Calculated properties

## triclinic CoNb2S6 (space group P-1)
HSE06 results
calculated smallest direct gap: 0.31 eV

## monoclinic dibarium silicate (space group P2_1/m)
HSE06 results
calculated smallest direct gap: 6.16 eV
calculated SOC-corrected band gap: 6.13 eV

## V2OF5 (space group P1)
r²SCAN+U results
calculated smallest direct gap: 1.37 eV

## tetragonal Hf3Ni4Bi2Sb2 (space group I-42m)
HSE06 results
calculated smallest direct gap: 1.24 eV
calculated SOC-corrected band gap: 0.54 eV
calculated minimum vertical band gap in the presence of SOC: 1.19 eV